Simulation summary

- gas-phase reaction SiCl₂(OH)₂ + H₂O → SiCl(OH)₃ + HCl: transition-state theory with Eckart tunneling on ωB97M-V//ωB97X-D3(BJ) (remark: this method missed its lab check on rates; part of the path wasn't followed, so the barrier may be higher) log10 of the reaction probability per collision (100 °C, high-pressure limit) -12.4, log10 of the reaction probability per collision (200 °C, high-pressure limit) -10.9, log10 of the reaction probability per collision (300 °C, high-pressure limit) -9.9, log10 of the reaction probability per collision (400 °C, high-pressure limit) -9.2
- the gas-phase silylation SiH2I2 + Si2Cl6 → SiH2ISiCl3 + SiCl3I: transition-state theory with Eckart tunneling on ωB97M-V//ωB97X-D3(BJ) (remark: not checked against measurements; a lower saddle may exist) log10 of the reaction probability per collision (100 °C, high-pressure limit) -45.9, log10 of the reaction probability per collision (200 °C, high-pressure limit) -37.5, log10 of the reaction probability per collision (300 °C, high-pressure limit) -31.9, log10 of the reaction probability per collision (400 °C, high-pressure limit) -28.1
- the gas-phase oxidative addition WCp2 + SiH2Cl2 → W(SiH2Cl)Cp2Cl: transition-state theory with Eckart tunneling on ωB97M-V//ωB97X-D3(BJ) (remark: this method missed its lab check on rates; needs a change of spin, so may be far slower; overstated, as the saddle lies below the reactants; may be far slower at low pressure; strong spin-orbit coupling is left out) log10 of the reaction probability per collision (100 °C, triplet path, high-pressure limit) -6.9, log10 of the reaction probability per collision (200 °C, triplet path, high-pressure limit) -6.6, log10 of the reaction probability per collision (300 °C, triplet path, high-pressure limit) -6.4, log10 of the reaction probability per collision (400 °C, triplet path, high-pressure limit) -6.2
- vapor-phase ligand metathesis of RuOF₄ with SiCl₄ giving RuOClF₃ and SiCl₃F: transition-state theory with Eckart tunneling on ωB97M-V//ωB97X-D3(BJ) (remark: not checked against measurements) log10 of the reaction probability per collision (100 °C, high-pressure limit) -13.5, log10 of the reaction probability per collision (200 °C, high-pressure limit) -11.8, log10 of the reaction probability per collision (300 °C, high-pressure limit) -10.7, log10 of the reaction probability per collision (400 °C, high-pressure limit) -9.8
- gas-phase ligand exchange SiH3N(CH3)2 + SiH(CH3)3 → SiH4 + Si(CH3)3(N(CH3)2): transition-state theory with Eckart tunneling on ωB97M-V//ωB97X-D3(BJ) (remark: not checked against measurements) log10 of the reaction probability per collision (100 °C, high-pressure limit) -23.0, log10 of the reaction probability per collision (200 °C, high-pressure limit) -19.5, log10 of the reaction probability per collision (300 °C, high-pressure limit) -17.3, log10 of the reaction probability per collision (400 °C, high-pressure limit) -15.7
- insertion Ti(CH₃)Cl₃(g) + SiF₂(g) → Ti(SiF₂CH₃)Cl₃(g): transition-state theory with Eckart tunneling on ωB97M-V//ωB97X-D3(BJ) (remark: this method missed its lab check on rates; may be far slower at low pressure) log10 of the reaction probability per collision (100 °C, high-pressure limit) -6.4, log10 of the reaction probability per collision (200 °C, high-pressure limit) -6.1, log10 of the reaction probability per collision (300 °C, high-pressure limit) -5.9, log10 of the reaction probability per collision (400 °C, high-pressure limit) -5.8
- gas-phase reaction SiH₂Cl₂ + CH₃C(O)OH → SiH₂ClOC(CH₃)(O) + HCl: transition-state theory with Eckart tunneling on ωB97M-V//ωB97X-D3(BJ) (remark: this method missed its lab check on rates) log10 of the reaction probability per collision (100 °C, high-pressure limit) -12.7, log10 of the reaction probability per collision (200 °C, high-pressure limit) -11.3, log10 of the reaction probability per collision (300 °C, high-pressure limit) -10.3, log10 of the reaction probability per collision (400 °C, high-pressure limit) -9.6
- gas-phase oxidative addition Ru(C2H5)Cp(CO) + HBr → RuH(C2H5)CpBr(CO): transition-state theory with Eckart tunneling on ωB97M-V//ωB97X-D3(BJ) (remark: this method missed its lab check on rates; may be far slower at low pressure) log10 of the reaction probability per collision (100 °C, high-pressure limit) -6.9, log10 of the reaction probability per collision (200 °C, high-pressure limit) -6.2, log10 of the reaction probability per collision (300 °C, high-pressure limit) -5.7, log10 of the reaction probability per collision (400 °C, high-pressure limit) -5.3
- vapor-phase conversion of Rh(CH₂CHCH₂)(CO) into RhH(CH₂CHCH₂)F(CO) via HF oxidative addition: transition-state theory with Eckart tunneling on ωB97M-V//ωB97X-D3(BJ) (remark: this method missed its lab check on rates; may be far slower at low pressure) log10 of the reaction probability per collision (100 °C, high-pressure limit) -9.3, log10 of the reaction probability per collision (200 °C, high-pressure limit) -8.2, log10 of the reaction probability per collision (300 °C, high-pressure limit) -7.4, log10 of the reaction probability per collision (400 °C, high-pressure limit) -6.9
- the gas-phase protolysis B(CH3)2(OH) + H2O → B(CH3)(OH)2 + CH4: transition-state theory with Eckart tunneling on ωB97M-V//ωB97X-D3(BJ) (remark: this method missed its lab check on rates) log10 of the reaction probability per collision (100 °C, high-pressure limit) -21.5, log10 of the reaction probability per collision (200 °C, high-pressure limit) -18.1, log10 of the reaction probability per collision (300 °C, high-pressure limit) -15.7, log10 of the reaction probability per collision (400 °C, high-pressure limit) -14.0
- YCl₃ + SiCl₃ → YCl₂ + SiCl₄ (abstraction, gas phase): transition-state theory with Eckart tunneling on ωB97M-V//ωB97X-D3(BJ) (remark: not checked against measurements; in ωB97M-V at 300 °C it's limited by the products' separation, so only an upper bound; overstated, as the saddle lies below the reactants) log10 of the reaction probability per collision (100 °C, high-pressure limit) -8.3, log10 of the reaction probability per collision (200 °C, high-pressure limit) -6.7, log10 of the reaction probability per collision (300 °C, high-pressure limit) -5.6, log10 of the reaction probability per collision (400 °C, high-pressure limit) -4.9
- the gas-phase silylation VCl4 + SiH4 → V(SiH3)Cl3 + HCl: transition-state theory with Eckart tunneling on ωB97M-V//ωB97X-D3(BJ) (remark: not checked against measurements) log10 of the reaction probability per collision (100 °C, high-pressure limit) -25.2, log10 of the reaction probability per collision (200 °C, high-pressure limit) -20.5, log10 of the reaction probability per collision (300 °C, high-pressure limit) -17.4, log10 of the reaction probability per collision (400 °C, high-pressure limit) -15.2
- gas-phase reaction W(CH₃)₅(OH) + H₂O → W(CH₃)₄(OH)₂ + CH₄: transition-state theory with Eckart tunneling on ωB97M-V//ωB97X-D3(BJ) (remark: this method missed its lab check on rates) log10 of the reaction probability per collision (100 °C, high-pressure limit) -11.4, log10 of the reaction probability per collision (200 °C, high-pressure limit) -10.3, log10 of the reaction probability per collision (300 °C, high-pressure limit) -9.5, log10 of the reaction probability per collision (400 °C, high-pressure limit) -8.9
- gas-phase reaction Al(CH₃)₂Cl + PH₃ → Al(CH₃)₂(PH₂) + HCl: transition-state theory with Eckart tunneling on ωB97M-V//ωB97X-D3(BJ) (remark: this method missed its lab check on rates) log10 of the reaction probability per collision (100 °C, high-pressure limit) -20.5, log10 of the reaction probability per collision (200 °C, high-pressure limit) -17.0, log10 of the reaction probability per collision (300 °C, high-pressure limit) -14.7, log10 of the reaction probability per collision (400 °C, high-pressure limit) -13.1
- vapor-phase conversion of IrCl(CO)₃ into IrH(CH₃O)Cl(CO)₃ via CH₃OH oxidative addition: transition-state theory with Eckart tunneling on ωB97M-V//ωB97X-D3(BJ) (remark: this method missed its lab check on rates; may be far slower at low pressure) log10 of the reaction probability per collision (100 °C, high-pressure limit) -27.4, log10 of the reaction probability per collision (200 °C, high-pressure limit) -22.8, log10 of the reaction probability per collision (300 °C, high-pressure limit) -19.6, log10 of the reaction probability per collision (400 °C, high-pressure limit) -17.4
- NbCl₅ + CH₃C(O)OH → Nb(CH₃C(O)O)Cl₄ + HCl (protonolysis, gas phase): transition-state theory with Eckart tunneling on ωB97M-V//ωB97X-D3(BJ) (remark: this method missed its lab check on rates; overstated, as the saddle lies below the reactants) log10 of the reaction probability per collision (100 °C, high-pressure limit) -3.5, log10 of the reaction probability per collision (200 °C, high-pressure limit) -3.8, log10 of the reaction probability per collision (300 °C, high-pressure limit) -3.9, log10 of the reaction probability per collision (400 °C, high-pressure limit) -3.9
- the gas-phase protolysis Rh(OH)2F4 + H2O → Rh(OH)3F3 + HF: transition-state theory with Eckart tunneling on ωB97M-V//ωB97X-D3(BJ) (remark: this method missed its lab check on rates) log10 of the reaction probability per collision (100 °C, high-pressure limit) -9.9, log10 of the reaction probability per collision (200 °C, high-pressure limit) -8.7, log10 of the reaction probability per collision (300 °C, high-pressure limit) -7.9, log10 of the reaction probability per collision (400 °C, high-pressure limit) -7.3
- the gas-phase abstraction Rh(C2H4)2(acac) + F → Rh(CH3C(O)CHC(CH2)O)(C2H4)2 + HF, acac: acetylacetonate: transition-state theory with Eckart tunneling on ωB97M-V//ωB97X-D3(BJ) (remark: not checked against measurements; in ωB97M-V at 300 °C it's limited by collisions, so only an upper bound; overstated, as the saddle lies below the reactants) log10 of the reaction probability per collision (100 °C, high-pressure limit) 0.0, log10 of the reaction probability per collision (200 °C, high-pressure limit) 0.0, log10 of the reaction probability per collision (300 °C, high-pressure limit) 0.0, log10 of the reaction probability per collision (400 °C, high-pressure limit) 0.0
- gas-phase protolysis WHCp2I + HI → WCp2I2 + H2: transition-state theory with Eckart tunneling on ωB97M-V//ωB97X-D3(BJ) (remark: this method missed its lab check on rates) log10 of the reaction probability per collision (100 °C, high-pressure limit) -19.8, log10 of the reaction probability per collision (200 °C, high-pressure limit) -16.3, log10 of the reaction probability per collision (300 °C, high-pressure limit) -14.0, log10 of the reaction probability per collision (400 °C, high-pressure limit) -12.4
- vapor-phase conversion of Pt(CH₃)₂(CO)₂ into PtH(CH₃)₃(CO)₂ via CH₄ oxidative addition: transition-state theory with Eckart tunneling on ωB97M-V//ωB97X-D3(BJ) (remark: this method missed its lab check on rates; may be far slower at low pressure) log10 of the reaction probability per collision (100 °C, high-pressure limit) -36.5, log10 of the reaction probability per collision (200 °C, high-pressure limit) -29.6, log10 of the reaction probability per collision (300 °C, high-pressure limit) -25.1, log10 of the reaction probability per collision (400 °C, high-pressure limit) -21.9
- SiF₄ + SiH₂Cl₂ → SiHCl₂SiF₃ + HF (silylation, gas phase): transition-state theory with Eckart tunneling on ωB97M-V//ωB97X-D3(BJ) (remark: not checked against measurements) log10 of the reaction probability per collision (100 °C, high-pressure limit) -46.6, log10 of the reaction probability per collision (200 °C, high-pressure limit) -37.7, log10 of the reaction probability per collision (300 °C, high-pressure limit) -31.9, log10 of the reaction probability per collision (400 °C, high-pressure limit) -27.7
- gas-phase reaction Ti(OH)₃F + H₂O → Ti(OH)₄ + HF: transition-state theory with Eckart tunneling on ωB97M-V//ωB97X-D3(BJ) (remark: this method missed its lab check on rates) log10 of the reaction probability per collision (100 °C, high-pressure limit) -9.7, log10 of the reaction probability per collision (200 °C, high-pressure limit) -8.7, log10 of the reaction probability per collision (300 °C, high-pressure limit) -8.0, log10 of the reaction probability per collision (400 °C, high-pressure limit) -7.5
- the gas-phase ligand exchange MoH2(EtCp)2 + SiH2Cl2 → MoH(EtCp)2Cl + SiH3Cl: transition-state theory with Eckart tunneling on ωB97M-V//ωB97X-D3(BJ) (remark: not checked against measurements) log10 of the reaction probability per collision (100 °C, high-pressure limit) -22.9, log10 of the reaction probability per collision (200 °C, high-pressure limit) -19.4, log10 of the reaction probability per collision (300 °C, high-pressure limit) -17.1, log10 of the reaction probability per collision (400 °C, high-pressure limit) -15.5
- gas-phase reaction HfH(CH₃O)₃ + H₂ → HfH₂(CH₃O)₂ + CH₃OH: transition-state theory with Eckart tunneling on ωB97M-V//ωB97X-D3(BJ) (remark: this method missed its lab check on rates) log10 of the reaction probability per collision (100 °C, high-pressure limit) -22.4, log10 of the reaction probability per collision (200 °C, high-pressure limit) -18.1, log10 of the reaction probability per collision (300 °C, high-pressure limit) -15.5, log10 of the reaction probability per collision (400 °C, high-pressure limit) -13.6
- F + Ga(CH₃)₃ → HF + Ga(CH₂)(CH₃)₂ (abstraction, gas phase): transition-state theory with Eckart tunneling on ωB97M-V//ωB97X-D3(BJ) (remark: in ωB97M-V at 300 °C it's limited by collisions, so only an upper bound; overstated, as the saddle lies below the reactants; the pair may be trapped as a complex) log10 of the reaction probability per collision (100 °C, high-pressure limit) 0.0, log10 of the reaction probability per collision (200 °C, high-pressure limit) 0.0, log10 of the reaction probability per collision (300 °C, high-pressure limit) 0.0, log10 of the reaction probability per collision (400 °C, high-pressure limit) 0.0
- the gas-phase ligand exchange IrCl(CO)3 + SiH2I2 → IrI(CO)3 + SiH2ClI: transition-state theory with Eckart tunneling on ωB97M-V//ωB97X-D3(BJ) (remark: not checked against measurements) log10 of the reaction probability per collision (100 °C, high-pressure limit) -13.7, log10 of the reaction probability per collision (200 °C, high-pressure limit) -12.1, log10 of the reaction probability per collision (300 °C, high-pressure limit) -11.1, log10 of the reaction probability per collision (400 °C, high-pressure limit) -10.4
- gas-phase abstraction Mo((CH3)3CN)2Cl2 + SiH3 → Mo((CH3)3CN)2Cl + SiH3Cl: transition-state theory with Eckart tunneling on ωB97M-V//ωB97X-D3(BJ) (remark: not checked against measurements; overstated, as the saddle lies below the reactants) log10 of the reaction probability per collision (100 °C, high-pressure limit) 0.0, log10 of the reaction probability per collision (200 °C, high-pressure limit) -0.3, log10 of the reaction probability per collision (300 °C, high-pressure limit) -0.9, log10 of the reaction probability per collision (400 °C, high-pressure limit) -1.4
- PtF₆ + CH₃C(O)OH → Pt(CH₃C(O)O)F₅ + HF (protonolysis, gas phase): transition-state theory with Eckart tunneling on ωB97M-V//ωB97X-D3(BJ) (remark: this method missed its lab check on rates; overstated, as the saddle lies below the reactants; strong spin-orbit coupling is left out) log10 of the reaction probability per collision (100 °C, high-pressure limit) -0.5, log10 of the reaction probability per collision (200 °C, high-pressure limit) -1.0, log10 of the reaction probability per collision (300 °C, high-pressure limit) -1.3, log10 of the reaction probability per collision (400 °C, high-pressure limit) -1.6
- MoF₅ + (CH₃)₃CNH₂ → Mo((CH₃)₃CNH)F₄ + HF (protonolysis, gas phase): transition-state theory with Eckart tunneling on ωB97M-V//ωB97X-D3(BJ) (remark: this method missed its lab check on rates; overstated, as the saddle lies below the reactants) log10 of the reaction probability per collision (100 °C, high-pressure limit) -4.6, log10 of the reaction probability per collision (200 °C, high-pressure limit) -5.0, log10 of the reaction probability per collision (300 °C, high-pressure limit) -5.2, log10 of the reaction probability per collision (400 °C, high-pressure limit) -5.3
- vapor-phase ligand metathesis of RhF₆ with Ga(CH₃)₃ giving Rh(CH₃)F₅ and Ga(CH₃)₂F: transition-state theory with Eckart tunneling on ωB97M-V//ωB97X-D3(BJ) (remark: not checked against measurements; in ωB97M-V at 300 °C it's limited by collisions, so only an upper bound; one step's saddle wasn't found in DFT; overstated, as the saddle lies below the reactants; the pair may be trapped as a complex) log10 of the reaction probability per collision (100 °C, high-pressure limit) 0.0, log10 of the reaction probability per collision (200 °C, high-pressure limit) 0.0, log10 of the reaction probability per collision (300 °C, high-pressure limit) 0.0, log10 of the reaction probability per collision (400 °C, high-pressure limit) 0.0
- the gas-phase ligand exchange SiCl2(CH2CH3)2 + Zn(C2H5)2 → SiCl(CH2CH3)3 + Zn(C2H5)Cl: transition-state theory with Eckart tunneling on ωB97M-V//ωB97X-D3(BJ) (remark: not checked against measurements) log10 of the reaction probability per collision (100 °C, high-pressure limit) -22.6, log10 of the reaction probability per collision (200 °C, high-pressure limit) -19.3, log10 of the reaction probability per collision (300 °C, high-pressure limit) -17.1, log10 of the reaction probability per collision (400 °C, high-pressure limit) -15.5
- gas-phase abstraction MoH2(EtCp)2 + CH3 → MoH2(cyclo[C(CHCH3)CHCHCHCH])(EtCp) + CH4: transition-state theory with Eckart tunneling on ωB97M-V//ωB97X-D3(BJ) (remark: not checked against measurements) log10 of the reaction probability per collision (100 °C, high-pressure limit) -8.8, log10 of the reaction probability per collision (200 °C, high-pressure limit) -8.0, log10 of the reaction probability per collision (300 °C, high-pressure limit) -7.4, log10 of the reaction probability per collision (400 °C, high-pressure limit) -6.9